crystal & symmetry & case & method & remark & magnetic moment per atom [μB per atom] \\
\hline
Cr3Co & Pm-3n & - & r2SCAN meta-GGA & - & 0.7 \\
FeCo$_{8}$ & I4/mmm, No. 139 & - & r2SCAN meta-GGA & - & 1.9 \\
AlTi2BiO6 & I4mm & - & r2SCAN meta-GGA & - & 0.2 \\
EuPd$_{3}$B & Pm$\bar{3}$m, No. 221 & - & GGA-PBEsol & - & 1.3 \\
YMn2P2 & No. 139 & - & r2SCAN meta-GGA & doubtful: it relaxed to a cell whose proportions differ from the given one's by over 8% & 1.0 \\
Ta$_{3}$TiMn$_{8}$Al$_{4}$ & Pm$\bar{3}$m, No. 221 & - & PBEsol+SOC & - & 0.6 \\
LaGdNi$_{4}$Ga$_{2}$ & P$\bar{6}$m2, No. 187 & - & GGA-PBEsol & - & 0.9 \\
BaSrMnZn2As2O2 & No. 107 & - & WC & - & 0.5 \\
K$_{4}$NiO$_{4}$ & C2/m, No. 12 & FM & HSE06 hybrid DFT & - & 0.2 \\
FeNi2Te4 & C2/m & +1% biaxial strain in the (100) plane, other dimensions held & GGA-PBEsol & - & 0.1 \\
MnNiGe & P6$_{3}$/mmc, No. 194 & parallel magnetic moments & r2SCAN meta-GGA & - & 1.3 \\
Fe$_{6}$IrAl & R$\bar{3}$m, No. 166 & - & HSE06 hybrid DFT & - & 2.3 \\